* BiNb (I4$_{1}$md), +1.6% isotropic strain within the (001) plane: DFT-LDA volume 22.7 Å³/atom
* HfN$_{4}$NbTi$_{2}$ (P2/m), at p = 8 GPa: PW91 volume 10.2 Å³/atom
* Pb3HgMgTe5 (R3m), at 6 GPa: rSCAN volume 28.7 Å³/atom
* C$_{2}$SiTi (P6$_{3}$mc): DFT-LDA volume 11.3 Å³/atom